First-principles data

With DFT (r2SCAN), we obtain for the 121Sb nuclear gamma resonance (NGR) spectrum of Ba₂Rh₅Sb₄ (space group Fmmm, #69) a Sb Mössbauer isomer shift with respect to InSb of 1.32 mm/s, a Sb Mössbauer quadrupole coupling constant e²qQ of 6.67 mm/s, a V_zz(Sb) of -15.2 ×10²¹ V/m² and an EFG asymmetry parameter η at the Sb site of 0.47.
Calculations on the 121Sb nuclear gamma resonance (NGR) spectrum of Ti₅Ge₂Sb₂ (space group Cmce, #64) with DFT (r2SCAN) yield a Sb Mössbauer isomer shift with respect to InSb of 1.43 mm/s, a Sb Mössbauer quadrupole coupling constant e²qQ of -3.80 mm/s, a V_zz(Sb) of 8.66 ×10²¹ V/m² and an EFG asymmetry parameter η at the Sb site of 0.69.
Calculations on the 121Sb nuclear gamma resonance (NGR) spectrum of Au₈In₂Sb (space group C2/m, #12) with DFT (r2SCAN) yield a Sb Mössbauer isomer shift with respect to InSb of -1.76 mm/s, a Sb Mössbauer quadrupole coupling constant e²qQ of 6.36 mm/s, a V_zz(Sb) of -14.5 ×10²¹ V/m² and an EFG asymmetry parameter η at the Sb site of 0.52.
Calculations on the 121Sb Mössbauer spectrum of Ga2SbTe4Cl7 (space group P21/c) with r2SCAN+rVV10 yield a Sb Mössbauer isomer shift with respect to InSb of -4.97 mm/s, a Sb Mössbauer quadrupole coupling constant e²qQ of 8.74 mm/s, a V_zz(Sb) of -19.9 ×10²¹ V/m² and an EFG asymmetry parameter η at the Sb site of 0.38.
Calculations on the 121Sb nuclear gamma resonance (NGR) spectrum of Ge₃Sb₄O₁₂ (space group I4̄3d, #220) with DFT (r2SCAN) yield a Sb Mössbauer isomer shift with respect to InSb of -5.38 mm/s, a Sb Mössbauer quadrupole coupling constant e²qQ of 16.09 mm/s, a V_zz(Sb) of -36.7 ×10²¹ V/m² and an EFG asymmetry parameter η at the Sb site of 0.00.
With DFT (r2SCAN), we obtain for the 121Sb nuclear gamma resonance (NGR) spectrum of SrAu₂Sb (space group Cmcm, #63) a Sb Mössbauer isomer shift with respect to InSb of -0.60 mm/s, a Sb Mössbauer quadrupole coupling constant e²qQ of -4.14 mm/s, a V_zz(Sb) of 9.45 ×10²¹ V/m² and an EFG asymmetry parameter η at the Sb site of 0.95.
Calculations on the 121Sb nuclear gamma resonance (NGR) spectrum of Mg₂Pd₄AuSb (space group R3̄m, #166) with DFT (r2SCAN) yield a Sb Mössbauer isomer shift with respect to InSb of 2.32 mm/s, a Sb Mössbauer quadrupole coupling constant e²qQ of 1.45 mm/s, a V_zz(Sb) of -3.32 ×10²¹ V/m² and an EFG asymmetry parameter η at the Sb site of 0.00.
Calculations on the 121Sb nuclear gamma resonance (NGR) spectrum of Rh₄Cu₃Sb (space group I4/mmm, #139) with DFT (r2SCAN) yield a Sb Mössbauer isomer shift with respect to InSb of 3.22 mm/s, a Sb Mössbauer quadrupole coupling constant e²qQ of -0.83 mm/s, a V_zz(Sb) of 1.89 ×10²¹ V/m² and an EFG asymmetry parameter η at the Sb site of 0.00.